{"compound": "a-InGaZnO4", "system": "H atom (neighbours Zn at 1.70 Å (which has 3 O), In at 1.91 Å (5 O); nearest O at 2.71 and 2.74 Å) at an O vacancy holding one H (charge -1; as H on metal; the missing O was bonded to 1 In, 1 Ga and 1 Zn; nearest metals Zn at 2.0 Å, In at 2.1 Å, Ga at 2.2 Å, Ga at 2.6 Å and Ga at 2.9 Å)", "method": "LAK on r2SCAN geometries", "remark": "such values missed their lab check, which had only other elements; a learned potential made the glass; it may ionize in a larger cell; metals trap two of the electrons, and in HSE06 such forms are almost never as stable as charge +1", "²H quadrupolar coupling constant (C_Q) [MHz]": 0.067, "η_Q": 0.18}
{"compound": "indium gallium oxide (amorphous, 1 In per 1 Ga)", "system": "H atom (neighbours Ga at 1.65 Å (which has 4 O), In at 2.30 Å (6 O); nearest O at 2.25 and 2.37 Å) at interstitial H (charge -1; as H on metal; nearest metals Ga at 1.7 Å, Ga at 2.2 Å, In at 2.3 Å, In at 2.9 Å and Ga at 3.1 Å)", "method": "LAK on r2SCAN geometries", "remark": "such values missed their lab check, which had only other elements; a learned potential made the glass; usually not the lowest form at this charge; includes a lasting rearrangement of the glass", "²H quadrupolar coupling constant (C_Q) [MHz]": 0.059, "η_Q": 0.30}